Calculated properties

Pb4 S2 Sn1 Te3 in C2/m, under biaxial strain of +1% in the (001) plane; DFT-LDA; average volume per atom: 30 Å³ per atom
Hf1 N2 V1 in P4/mmm; DFT (PBEsol); electronic density of states near the Fermi level (within about 0.2 eV): 0.727 states/eV per atom; mean magnitude of the group velocity on the Fermi surface: 4.278 10⁵ m/s
hcp Co in P6_3/mmc, under biaxial strain of +1.6% in the (0001) plane; DFT (PBE); strain along the (0001) plane normal: -0.841 %
Ta1 Ti1 in Cmmm; SevenNet-0 (machine-learned potential); average volume per atom: 18 Å³ per atom
SbVC2 in P63mc; PET-OMat-S (machine-learned potential); minimum optical phonon frequency ω_min at the Γ point (imaginary modes negative): 52.62 1/cm
GeSi2O6 in C2, +1.6% biaxial strain in the (001) plane; SevenNet-l3i5 (machine-learned potential); average volume per atom: 14 Å³ per atom
Zr3Ge3N8 in R3, -1% biaxial strain in the (0001) plane; PET-MAD-S 1.6 (machine-learned potential); strain energy E_s: 2.067 meV/atom; avg. in-plane stress (+ = tension): -2.851 GPa
Bi2 Cd1 K2 Zn1 in P-6m2; r2SCAN meta-GGA; formation energy from the elements: -0.4 eV atom⁻¹